First-principles data

Calculations on HfAu5 (Cmmm) with r2SCAN yield an ε2 at 3 eV excluding the intraband (Drude) term of 12 and an ε2 at 5 eV excluding the intraband (Drude) term of 6.5.

Calculations on AlTi7N8 (#225) with r2SCAN yield an ε2 at 0.5 eV excluding the intraband (Drude) term of 109, an ε2 at 0.75 eV excluding the intraband (Drude) term of 28, an ε2 at 1 eV excluding the intraband (Drude) term of 9.3, an ε2 at 1.25 eV excluding the intraband (Drude) term of 5.7, an ε2 at 1.5 eV excluding the intraband (Drude) term of 4.8 and an ε2 at 2 eV excluding the intraband (Drude) term of 2.6.

Calculations on Au7Ga2 (#189) with r2SCAN yield an ε2 at 3 eV excluding the intraband (Drude) term of 8.8 and an ε2 at 5 eV excluding the intraband (Drude) term of 4.9.

With r2SCAN, we obtain for YAlGe2 (#139) an ε2 at 3 eV excluding the intraband (Drude) term of 25 and an ε2 at 5 eV excluding the intraband (Drude) term of 11.

With r2SCAN, we obtain for LaY2Pd9 (#123) an ε2 at 0.5 eV excluding the intraband (Drude) term of 9.7, an ε2 at 0.75 eV excluding the intraband (Drude) term of 2.5, an ε2 at 1 eV excluding the intraband (Drude) term of 1.2, an ε2 at 1.25 eV excluding the intraband (Drude) term of 1.6, an ε2 at 1.5 eV excluding the intraband (Drude) term of 8.1 and an ε2 at 2 eV excluding the intraband (Drude) term of 14.

Calculations on La6RuIr2Cl3 (C2/m) with r²SCAN+rVV10 yield an ε2 at 3 eV excluding the intraband (Drude) term of 11 and an ε2 at 5 eV excluding the intraband (Drude) term of 7.9.

Calculations on ordered Ba0.2Ca0.8Mg (#123) with r2SCAN yield an ε2 at 0.5 eV excluding the intraband (Drude) term of 60, an ε2 at 0.75 eV excluding the intraband (Drude) term of 18, an ε2 at 1 eV excluding the intraband (Drude) term of 11, an ε2 at 1.25 eV excluding the intraband (Drude) term of 11, an ε2 at 1.5 eV excluding the intraband (Drude) term of 9.7 and an ε2 at 2 eV excluding the intraband (Drude) term of 11.

Calculations on Ca2InBi3 (#15) with r²SCAN+rVV10 yield an ε2 at 0.5 eV excluding the intraband (Drude) term of 79, an ε2 at 0.75 eV excluding the intraband (Drude) term of 50, an ε2 at 1 eV excluding the intraband (Drude) term of 36, an ε2 at 1.25 eV excluding the intraband (Drude) term of 30, an ε2 at 1.5 eV excluding the intraband (Drude) term of 26 and an ε2 at 2 eV excluding the intraband (Drude) term of 15.

With r2SCAN, we obtain for TiCu2P2 (P-3m1) an ε2 at 3 eV excluding the intraband (Drude) term of 16 and an ε2 at 5 eV excluding the intraband (Drude) term of 7.4.

Calculations on BaRuZnGa2 (#123) with r2SCAN yield an ε2 at 3 eV excluding the intraband (Drude) term of 15 and an ε2 at 5 eV excluding the intraband (Drude) term of 7.7.

With r2SCAN, we obtain for Ce2InGe2 (#127) an ε2 at 0.5 eV excluding the intraband (Drude) term of 45, an ε2 at 0.75 eV excluding the intraband (Drude) term of 33, an ε2 at 1 eV excluding the intraband (Drude) term of 29, an ε2 at 1.25 eV excluding the intraband (Drude) term of 26, an ε2 at 1.5 eV excluding the intraband (Drude) term of 24 and an ε2 at 2 eV excluding the intraband (Drude) term of 22.

Calculations on BaMg5Ga3 (Cmcm) with r2SCAN yield an ε2 at 0.5 eV excluding the intraband (Drude) term of 81, an ε2 at 0.75 eV excluding the intraband (Drude) term of 50, an ε2 at 1 eV excluding the intraband (Drude) term of 38, an ε2 at 1.25 eV excluding the intraband (Drude) term of 24, an ε2 at 1.5 eV excluding the intraband (Drude) term of 24 and an ε2 at 2 eV excluding the intraband (Drude) term of 22.

Calculations on ordered SrMg0.5Zn1.5Si2 (#115) with r2SCAN yield an ε2 at 0.5 eV excluding the intraband (Drude) term of 25, an ε2 at 0.75 eV excluding the intraband (Drude) term of 13, an ε2 at 1 eV excluding the intraband (Drude) term of 9.7, an ε2 at 1.25 eV excluding the intraband (Drude) term of 8.3, an ε2 at 1.5 eV excluding the intraband (Drude) term of 8.6 and an ε2 at 2 eV excluding the intraband (Drude) term of 15.

With r2SCAN, we obtain for ScTi3N4 (#65) an ε2 at 0.5 eV excluding the intraband (Drude) term of 41, an ε2 at 0.75 eV excluding the intraband (Drude) term of 14, an ε2 at 1 eV excluding the intraband (Drude) term of 5.5, an ε2 at 1.25 eV excluding the intraband (Drude) term of 3.2, an ε2 at 1.5 eV excluding the intraband (Drude) term of 2.3 and an ε2 at 2 eV excluding the intraband (Drude) term of 1.7.

With r2SCAN, we obtain for LaRuSn (Pnma) an ε2 at 0.5 eV excluding the intraband (Drude) term of 36, an ε2 at 0.75 eV excluding the intraband (Drude) term of 25, an ε2 at 1 eV excluding the intraband (Drude) term of 23, an ε2 at 1.25 eV excluding the intraband (Drude) term of 26, an ε2 at 1.5 eV excluding the intraband (Drude) term of 25 and an ε2 at 2 eV excluding the intraband (Drude) term of 18.

With r2SCAN, we obtain for Sc4Pt5Zn (#123) an ε2 at 3 eV excluding the intraband (Drude) term of 5.6 and an ε2 at 5 eV excluding the intraband (Drude) term of 16.